Calculated properties

FeNi₅(010) slab (Cmmm, #65), slab thickness = 10.4 Å; DFT-PBEsol; E_surf 2.59 J m⁻²
diniobium carbide(11-20) slab (P-3m1, #164), slab thickness = 6.2 Å; DFT-PBEsol; E_surf 3.36 J m⁻²
Rb₂CdSbH(010) slab (P2₁/m, #11), slab thickness = 7.1 Å; DFT-HSE06; E_surf 0.27 J m⁻²
Ga₃NP₂(010) slab (Imm2, #44), slab thickness = 21.9 Å; r2SCAN+rVV10; E_surf 1.07 J m⁻²
SrCuSF (P4/nmm, #129), bismuth dopant on a sulfur site, sublattice concentration 1/8; DFT-r2SCAN; substitution energy 3.29 eV
Cs₄Co₂Se₃SF₂ (Cm, #8); r2SCAN+rVV10 (remark: doubtful); mh* (harmonic average over directions) 1.624 m_0
Rb₂CaMgBi₂ (P-4m2, #115), neutral calcium-on-magnesium antisite, pure-element reservoirs, 24-atom supercell; SevenNet-0 (machine-learned potential); energy of formation -0.52 eV
Pt₅Ni₆ (P1, #1), neutral nickel vacancy defect (site 5 of 6), 33-atom cell, Ni-rich growth conditions; PET-OMat-S (machine-learned potential); energy of formation 1.23 eV